First-principles data

Compound & Case & Theory & Remark & Result \\
\hline
the reaction CH3CH2CH2* → CH3CH2CH* + H* on Al-terminated RuAl(100) & - & optB88-vdW//rev-vdW-DF2 & not checked against measurements & reaction energy at infinite separation of the adsorbed species 0.72 eV \\
OH-terminated wz-CoO(0001), 5.7 bridge-bonded OH per nm², a model for cobalt's native oxide & reaction HfCl4 → HfCl3* + Cl*, 1.40 nm² cell & HSE06-D3(BJ)//r²SCAN+rVV10 & not checked against measurements & reaction energy to the adsorbed products relative to the separated reactants (annealed surface) -3.79 eV \\
amorphous SiO$_2$ with 4.1 OH/nm² & reaction O-H* + Si(NCO)4 → O-Si(NCO)3* + HNCO, 1.45 nm² cell & rev-vdW-DF2//r²SCAN+rVV10 & not checked against measurements; one patch of a glass that a learned potential made; the slab has a lower form & reaction energy from the separated reactants to the adsorbed products -0.91 eV; net reaction energy with reactants and products at infinite separation -0.39 eV; gaseous product desorption energy 0.52 eV \\
otherwise H-covered Si(110) & reaction GeCl2(g) → GeCl2* (addition to dangling bonds; the Ge atom bridges the two sites) at two bonded surface atoms (bare Si and bare Si), 1.25 nm² cell & r²SCAN+rVV10 & not checked against measurements & energy of reaction, from isolated reactants to product -1.55 eV \\
bare W(110) surface & reaction [C2H3O2]* + Mo(C6H6)2 → [C2H3O2]Mo(C6H6)* + C6H6 at a full inhibitor layer of acetic acid (bound by AcOH → C2H3O2* + ½ H2; 7.4 per nm²), 1.48 nm² cell & r²SCAN+rVV10 & not checked against measurements; a structure isn't fully relaxed & reaction energy from the separated reactants to the adsorbed products 0.90 eV; net reaction energy with reactants and products at infinite separation 1.28 eV \\
fragmentation of surface-bound Mo(NH$_3$)(CO)$_2$ into surface-bound Mo(NH$_3$)(CO) and CO on the (001) face of beta-Mo$_2$N terminated by molybdenum and nitrogen & - & optB88-vdW//rev-vdW-DF2 & this method puts whole depositions too far uphill; the surface itself rearranges & reaction energy at infinite separation of the adsorbed species 0.78 eV \\
hydroxylated hexagonal La2O3(0001), with 10.0 OH per nm² & reaction O-H* + HfCl4 → O-HfCl3* + HCl, 1.20 nm² cell & r²SCAN+rVV10 & not checked against measurements; other bonds change too; the slab has a lower form; the surface has many forms, and lower ones may exist & reaction energy from the separated reactants to the adsorbed products -2.73 eV; net reaction energy with reactants and products at infinite separation -2.14 eV; gaseous product desorption energy 0.58 eV \\
Ru(0001) with 8.9 F/nm² on the terrace & etch step *RuO + *F → RuOF(g) (the Ru is an adatom, and takes F from the terrace), 1.01 nm² cell & rev-vdW-DF2//r²SCAN+rVV10 & not checked against measurements; a structure isn't fully relaxed; its electronic state is in doubt; the initial surface has a lower form & ΔE$_{rxn}$ before desorption of the products -1.36 eV \\
bare Cu(111) surface & reaction Si(nBu)(OH)3 → Si(nBu)(OH)2* + OH* (Si(nBu)(OH)3 = butyltrihydroxysilane), 0.88 nm² cell & RPBE//r²SCAN+rVV10 & not checked against measurements & reaction energy to the adsorbed products relative to the separated reactants (annealed surface) 1.86 eV \\
surface step MoH* + H* → Mo* + H$_2$* on the Mo(111) surface & - & r²SCAN+rVV10//rev-vdW-DF2 & this method puts whole depositions too far uphill & reaction energy at infinite separation of the adsorbed species 1.13 eV \\
SiH$_3$N(CH$_3$)$_2$(ads) → SiH$_2$N(CH$_3$)$_2$(ads) + H(ads) on Si-terminated Mo$_5$Si$_3$(110) & - & optB88-vdW//rev-vdW-DF2 & not checked against measurements & reaction energy at infinite separation of the adsorbed species -0.73 eV \\
otherwise H-covered 4H-SiC(000-1) with bilayer steps & reaction SiH2Cl* + H* → SiH2* + HCl(g) (elimination from an adsorbed fragment; the group's Cl leaves with the other site's H, and its Si atom bonds to that site) at an atom of a step's edge and the lower terrace's nearest (Si-SiH2Cl and C-H), 2.62 nm² cell & r²SCAN+rVV10 & not checked against measurements & E$_{rxn}$ to fully separated products 1.80 eV; energy of reaction to the adsorbed products (desorption not included) 1.51 eV; ΔE$_{des}$ of the gaseous product 0.29 eV \\
surface dissociation step H$_2$(ad) → 2 H(ad) on iridium(111) with a pre-existing oxygen coverage of 9.7 atoms per nm² & 1.03 nm² cell & optB88-vdW//rev-vdW-DF2 & not checked against measurements; the layer rearranges into a higher form than its reference, and a lower one may exist; the search may have missed a lower arrangement of the layer & reaction energy at infinite separation of the adsorbed species 0.12 eV \\
bond scission of adsorbed CH$_3$CH$_2$OH that gives CH$_3$CHOH* and H* on nickel (111) & - & r²SCAN+rVV10//rev-vdW-DF2 & not checked against measurements & reaction energy at infinite separation of the adsorbed species 0.12 eV \\
hydroxylated m-ZrO$_2$($\bar{1}$11) with 4.5 × 10¹⁴ bridging OH/cm² & reaction O-H* + HfCl4 → O-HfCl3* + HCl at a full inhibitor layer of butylphosphonic acid (bound by BuPO3H2 + OH* → PC4H10O3* + H2O; 4.5 per nm²), less one molecule per cell,, 1.33 nm² cell & ωB97M-V//r²SCAN+rVV10 & not checked against measurements; other bonds change too; the reference layer relaxed to a lower form & reaction energy from the separated reactants to the adsorbed products -0.27 eV \\
elementary step CO$_2$* → CO* + O* at the Co/Si-terminated (110) surface of CoSi$_2$ & - & r²SCAN+rVV10//rev-vdW-DF2 & not checked against measurements & reaction energy at infinite separation of the adsorbed species -1.50 eV \\